First-principles data

Crystal  System  Theory  Remark  Result
α-cristobalite SiO₂(101) surface with 4.9 single silanol groups/nm²  reaction O-SnCl3* + H2O → O-SnCl2(OH)* + HCl (co-reactant's ligand exchange; following O-H* + SnCl4 → O-SnCl3* + HCl; the grafted Sn is bonded to one O of the surface), slab area 1.63 nm² per cell  rev-vdW-DF2//r2SCAN+rVV10  not checked against measurements  energy of adsorption of the unreacted species (exothermic taken as negative) -0.97 eV; ΔE_rxn (separated reactants → separated products) 0.33 eV; ΔE_rxn from separated reactants to products still adsorbed on the surface -0.14 eV; gaseous product desorption energy 0.47 eV
Si(111), with one Br on each top Si atom  etch step (*Si)3SiBr + MeOH(g) → (*Si)3Si(OCH3) + HBr(g) (MeOH replacing Br), 1.15 nm² cell  rev-vdW-DF2//r2SCAN+rVV10  not checked against measurements  adsorption energy of the pre-reaction complex (negative if exothermic) -0.22 eV; ΔE (separated reactants → separated products) 0.09 eV; E(adsorbed products) − E(separated reactants) -0.12 eV; desorption energy of the gas-phase product 0.21 eV